Computed values

We ran HSE06 on La₃Ni₈Au in Cm, no. 8 and found that its density of states within about 0.4 eV of the Fermi energy is 0.338 states/eV per atom. We ran PBEsol on a neutral Hf-site vacancy (v_Hf) (site 2 of 4) in VHf₄TaC₆ in P1, no. 1 (periodic cell with 36 atoms) and found that its density of states within about 0.4 eV of the Fermi energy is 0.279 states/eV per atom. When a (010)-oriented surface of orthorhombic Ti₃Sn (d_slab = 15.6 Å) is calculated with r2SCAN+D3(BJ), the surface energy γ is 2.1 J/m2. We ran HSE06 on a neutral La-on-Ag antisite in LaAg3Zn2 in P6/mmm (36-atom cell, from the pure elements) (remark: doubtful: it includes the strain energy of another functional's geometry) and found that its E_form is 1.0 eV.